PET-OMat-S (machine-learned potential) predicts that rhombohedral Cd5Hg2S7 (R3m) has a bulk modulus of 52 GPa. HSE06 hybrid DFT predicts that tetragonal Ti2FeIr2PdAl2 (P-4m2) has a volume of 13.8 Å³/atom. PBEsol+DMFT predicts that NbRuCo4 (F-43m) (+0.75% biaxial strain in the (111) plane) has a largest lasting moment of a d shell in the paramagnet of 0.546 μB, a largest instantaneous moment of a d shell of 1.741 μB and a mass enhancement of the quasiparticles of 1.706. r2SCAN meta-GGA gives monoclinic Be4Mg2SeTe5 (Cm) (pressurized to 3 GPa) (remark: doubtful) a hole mass (harmonic mean over directions) of 0.392 m_e. AM05 predicts that rhombohedral Sc2In2GaN5 (R3m) (remark: doubtful: it includes the strain energy of another functional's geometry) has a formation energy of -0.67 eV/atom. HSE06 hybrid DFT gives Rb2MnBr4 (Fmmm) (-1% uniaxial strain along [001]) a calculated band gap of 4.48 eV. DFT (PBEsol) gives monoclinic Ta2IrNi8 (C2/m) (+1.5% isotropic strain within the (001) plane) a density of states within about 0.4 eV of the Fermi level of 1.030 states/eV per atom, an energy relative to the unstrained cell of 6.256 meV/atom and a mean in-plane stress, positive in tension of 5.460 GPa. TM gives triclinic Sc3In3Sb2Se4 (P-1) a density of states within about 0.4 eV of the Fermi level of 0.188 states/eV per atom. r2SCAN meta-GGA predicts that monoclinic Pt2AgAuGa4 (Pm) (+2% equibiaxial strain in (010), other strain components zero) (remark: doubtful) has an energy relative to the unstrained cell of 11.19 meV/atom. r2SCAN+D3(BJ)-ATM gives triclinic C10H8Cl2AgI2N2 (P-1) (remark: doubtful: a missing or small moment may come from starting with too little spin, or none) a density of states within about 0.4 eV of the Fermi level of 0.110 states/eV per atom. DFT (PBEsol) gives hexagonal Zr6MnSn2 (P-62m) (pressurized to 6 GPa) a volume of 19.8 Å³/atom. rev-vdW-DF2 predicts that orthorhombic SnO (Pmn21) has a mean electron effective mass of 0.34 m_e. WC predicts that tetragonal MgTaIr2 (P4/mmm) has a reflectance at 589 nm of 51.12 %, a refractive index at 589 nm of 4.365, an extinction coefficient at 589 nm of 2.634, a refractive index at 193 nm of 1.412 and an extinction coefficient at 193 nm of 2.578. LDA+SOC gives monoclinic C8H20AsLiO4 (C2/c) (pressurized to 9 GPa) a net magnetic moment of 0.05 μB/atom. EAM (force field) predicts that rhombohedral CoCu4Al2 (R-3m) (remark: doubtful: it relaxed to a cell whose proportions differ from the given one's by over 8%) has a bulk modulus of 89 GPa. DFT (PBEsol) predicts that rhombohedral InScZnO4 (R3m) has a volume of 12.5 Å³/atom. In the lab, PuGa3 (hexagonal, Ni3Sn type, P63/mmc) shows a band gap of 0 eV (a metal, no gap). DFT-LDA gives cubic PuGa3 (Pm-3m) a calculated band gap of 0.00 eV. LAK predicts that Ag5Li3 (P4/mmm) (at 3 GPa) has a calculated band gap of 0.00 eV. DFT (PBEsol) gives tetragonal Ti4VGa3 (I4/mmm) a lowest optical phonon at the zone centre (negative if imaginary) of 115.2 cm⁻¹. GFN1-xTB (tight binding) predicts that SnSi4 (I-4m2) (-1% biaxial strain in the (001) plane) has a volume of 23.5 Å³/atom. MVS gives trigonal TiIrCuAl5 (P3m1) a density of states within about 0.2 eV of the Fermi level of 0.369 states/eV per atom. PET-OMat-S (machine-learned potential) predicts that trigonal SrCoGaO6 (P312) has a volume of 13.3 Å³/atom. HSE06 hybrid DFT gives hexagonal V4AuAlSi2 (P-6m2) (remark: without LO-TO splitting) a highest zone-center phonon frequency of 484 cm-1. HSE06 hybrid DFT gives monoclinic PbPdSe2O6 (C2/c) a mean distance from the Pb site to its 8 nearest neighbours of 2.721 Å. DFT (PBEsol) gives orthorhombic Ag3CuRu2 (Amm2) (-1.5% isotropic strain within the (001) plane) a net magnetic moment of 0.00 μB/atom. HSEsol predicts that MoSi2-type Cr2Al (pressurized to 2 GPa) has a calculated band gap of 0.00 eV. DD-RSH-CAM predicts that triclinic C10H16N2Se2 (P-1) (pressurized to 1 GPa) has a calculated band gap of 4.72 eV. MACE-MPA-0 (machine-learned potential) predicts that tetragonal WGe2 (I4/mmm) (+1.2% isotropic strain within the (110) plane) has a volume of 15.8 Å³/atom. rev-vdW-DF2 predicts that 2H-SnS2 (shear strain of +1.2% between the [1-100] and [11-20] directions) has a hole mass (harmonic mean over directions) of 0.796 m_e, an energy relative to the unstrained cell of 0.457 meV/atom and a shear stress of 0.534 GPa. r2SCAN meta-GGA gives monoclinic ThZrTiO6 (Cm) (+1.6% [100] uniaxial strain, lateral dimensions fixed) an energy relative to the unstrained cell of 2.647 meV/atom and a uniaxial stress, positive in tension of 3.828 GPa. r2SCAN meta-GGA predicts that Pd2Ni3In2 (C2/m) has a lowest optical phonon at the zone centre (negative if imaginary) of 76.76 cm⁻¹. SOGGA gives Rb2KCu3Bi2 (R-3m) (remark: doubtful) a mean electron effective mass of 0.40 m_e.